Simulation summary

[DFT-r2SCAN] LiGeTaO₅(112̄) slab (space group C2/c, No. 15): surface energy γ = 1.05 J m-2
[r2SCAN+rVV10] TiGeO4 (space group P-421m), (201) surface: surface energy γ = 1.33 J m-2
[DFT-r2SCAN] Mn2In2Ge (space group P-3m1), (101) surface: surface energy γ = 0.81 J m-2
[r2SCAN+rVV10] MgAl₅(112̄0) slab (space group P6/mmm, No. 191): surface energy γ = 0.75 J m-2